DFT results

At the PBE+D3(BJ) level, the neutral point defect V_P in cristobalite-type BPO4 [I-4] (48-atom supercell) shows a total spin magnetic moment of the cell of 5 Bohr magnetons and a largest local magnetic moment (spin contribution) of 0.944 Bohr magnetons.
At the PBEsol level, the (010) surface of HfZrO4 [Pmmn] (3.6 Å film) shows an EA of 2.52 eV.